First-principles data

| compound | symmetry | system | theory | remark | surface energy γ [J/m²] |
|---|---|---|---|---|---|
| PbSnSe2 | R-3m | (11-20) surface, 10.6 Å film | LDA | doubtful: it includes the strain energy of another functional's geometry | 0.56 |